α-quartz SiO2(0001) surface with 9.7 geminal OH groups per nm², etch step (*O)2SiF2 + H2O(g) + H2O(g) → (*O)SiF2(OH) + *OH + H2O(g) (H2O breaking the Si-O back bond, with a second H2O as the proton's relay), 1.44 nm² supercell; r2SCAN+rVV10; final-state length of the newly formed Si–O bond 1.62 Å; final-state length of the newly formed O–H bond 0.97 Å